{"formula": "Pb4Cd3SeTe6", "sg": "P-1", "xc": "HSE06", "computed largest energy gap near the Fermi level [eV]": 0.608, "computed E_gap (HOMO-LUMO) [eV]": 0.608}
{"formula": "NbMo2Pt2Si6", "sg": "Cm", "xc": "OFR2", "density of states N(E) averaged over approximately E_F ± 0.4 eV [states/eV per atom]": 0.496}
{"formula": "Zr3Ti3Ge2P", "sg": "P-62m", "xc": "r2SCAN", "unit cell dimension a [angstrom]": 6.983, "unit-cell edge length c [angstrom]": 3.737, "calculated density [g/cc]": 6.246, "average nearest-neighbor distance ⟨d_NN⟩ [angstrom]": 2.650, "average distance between Ti and its 12 nearest neighbours [angstrom]": 2.899}
{"formula": "Mg2Pd5Ag3Au2", "sg": "Cm", "xc": "MS-PBEl", "computed E_gap [eV]": 0.00}
{"formula": "CaOCl", "sg": "C2/m", "case": "sheet, 3 layers", "xc": "LDA", "E_vac − E_CBM [eV]": 4.57}
{"formula": "(10-10) Y6MnSn2 surface", "sg": "P-62m", "case": "14.0 Å film", "xc": "r2SCAN", "density of states N(E) averaged over approximately E_F ± 0.2 eV [states/eV per atom]": 0.668, "spin polarisation in the vicinity of the Fermi level [%]": -66.74, "highest spin magnetic moment among all atomic sites [μB]": 4.099}
{"formula": "Ba2HfTaO6", "sg": "Fm-3m", "case": "Ba-site Cs, 1 in 8", "xc": "PBEsol", "substitutional energy [eV]": 1.43}
{"formula": "V2Sn3Se10", "sg": "C2/m", "case": "sheet, 1 layer", "xc": "rVV10", "cleavage energy E_cl [J m⁻²]": 0.39}
{"formula": "Nb2WMoSe8", "sg": "P3m1", "case": "neutral Se vacancy defect (site 4 of 8), 36-atom cell", "xc": "rVV10", "density of states N(E) averaged over approximately E_F ± 0.4 eV [states/eV per atom]": 0.452}
{"formula": "(100) CrRu2 surface", "sg": "Pnma", "case": "5.1 Å film", "xc": "PET-OMat-S (machine-learned potential)", "E_surf [J m⁻²]": 2.73}
{"formula": "(0001) Ta3W surface", "sg": "R-3m", "case": "3.8 Å film", "xc": "r2SCAN+SOC", "remark": "doubtful: it includes the strain energy of another functional's geometry", "E_surf [J m⁻²]": 3.08}
{"formula": "MoPt9Cu2", "sg": "P4/mmm", "case": "neutral Mo vacancy defect, 48-atom cell, from the pure elements", "xc": "OFR2", "remark": "doubtful: it includes the strain energy of another functional's geometry", "defect formation enthalpy ΔH_f [eV]": 1.42}
{"formula": "(010) LiCdInSe3 surface", "sg": "Cm", "case": "10.5 Å film", "xc": "HSE06", "valence band maximum below the vacuum level [eV]": 6.43}
{"formula": "(10-10) La3Rh2NiSn3 surface", "sg": "P-62m", "case": "6.5 Å film", "xc": "r2SCAN", "work function Φ [eV]": 2.35}
{"formula": "Ge3Si", "sg": "Pmma", "case": "Ga substituting for Ge (site 3 of 3), 1 in 24", "xc": "r2SCAN", "substitutional energy [eV]": 0.34}
{"formula": "pašavaite (Pd3Pb2Te2)", "case": "neutral Pd vacancy defect (9-fold site), 28-atom cell", "xc": "r2SCAN+rVV10", "density of states N(E) averaged over approximately E_F ± 0.4 eV [states/eV per atom]": 0.327}
{"formula": "(100) Ca2In2Bi3 surface", "sg": "C2/m", "case": "8.1 Å film", "xc": "optB88-vdW", "remark": "doubtful: it includes the strain energy of another functional's geometry", "E_surf [J m⁻²]": 0.53}
{"formula": "wurtz-stannite Cu2CdSiS4", "case": "Cd-site Pt, 1 in 4", "xc": "r2SCAN", "unit cell dimension a [angstrom]": 7.596, "cell length b [angstrom]": 6.333, "unit-cell edge length c [angstrom]": 6.242, "mean distance between the dopant and its 4 nearest neighbours [angstrom]": 2.404, "volumetric strain based on volume per atom [%]": -1.822}
{"formula": "Sc3GaO", "sg": "P63/mmc", "case": "neutral Sc vacancy defect, 30-atom cell, from the pure elements", "xc": "r2SCAN", "defect formation enthalpy ΔH_f [eV]": 1.08}
{"formula": "V3Cr3Pd2", "sg": "R32", "xc": "SevenNet-0 (machine-learned potential)", "G_VRH [GPa]": 31.94, "aggregate Young's modulus Y (VRH) [GPa]": 91.11, "highest zone-center phonon frequency of the computed cell [cm^-1]": 236.1, "excess enthalpy over a mechanical mixture of Pm-3n V3Pd and Pm-3n Cr3Pd [meV atom⁻¹]": -64.85, "Voigt-Reuss-Hill Poisson ratio ν_VRH": 0.426, "longitudinal wave speed c_L in a polycrystal [km/s]": 5.521}
{"formula": "Co2PtNi2", "case": "(10-11) film, about 9 Å thick (on the ordered crystal's own axes), with Mn for the outermost Co", "xc": "r2SCAN", "magnetic moment per atom [μB/atom]": 1.36}
{"formula": "Co2Pt3Ni4", "sg": "C2/m", "xc": "HSE12", "computed E_gap [eV]": 0.00}
{"formula": "Ag2ZnSi2", "sg": "C2/m", "xc": "r2SCAN", "incompressibility [GPa]": 85}
{"formula": "Mn2Au3", "sg": "Fmmm", "xc": "PBEsol", "density of states N(E) averaged over approximately E_F ± 0.4 eV [states/eV per atom]": 0.496, "highest spin magnetic moment among all atomic sites [μB]": 3.872}
{"formula": "post-titanite CaGe2O5", "case": "O-site H (site 1 of 4), 1 in 20", "xc": "HSE06", "computed largest energy gap near the Fermi level [eV]": 3.144, "computed E_gap (HOMO-LUMO) [eV]": 1.379, "total spin magnetic moment of the cell [μB]": 1, "highest spin magnetic moment among all atomic sites [μB]": 0.293}
{"formula": "Hf4Nb2Al3C3", "sg": "C2/c", "case": "neutral Hf vacancy defect (site 1 of 2), 24-atom cell", "xc": "OFR2", "density of states N(E) averaged over approximately E_F ± 0.4 eV [states/eV per atom]": 0.437}
{"formula": "W3Mo3RuIr", "sg": "R3", "case": "neutral W vacancy defect, 32-atom cell", "xc": "HISS", "density of states N(E) averaged over approximately E_F ± 0.4 eV [states/eV per atom]": 0.693}
{"formula": "LiCu3Cl4", "sg": "I-42m", "xc": "rSCAN", "m_e* [m_0]": 0.35}
{"formula": "SrMg2PtGa", "case": "(100) film, about 9 Å thick", "xc": "r2SCAN", "density of states N(E) averaged over approximately E_F ± 0.2 eV [states/eV per atom]": 0.524}
{"formula": "(100) Mg6AuGa surface", "sg": "I4/mmm", "case": "9.8 Å film", "xc": "AM05", "remark": "doubtful: it includes the strain energy of another functional's geometry", "E_surf [J m⁻²]": 0.78}
{"formula": "Ti", "sg": "C2/m", "xc": "r2SCAN", "density of states N(E) averaged over approximately E_F ± 0.4 eV [states/eV per atom]": 1.262}
{"formula": "In3Ga2AlAs6", "sg": "P1", "xc": "PBEsol", "computed E_gap (HOMO-LUMO) [eV]": 0.113}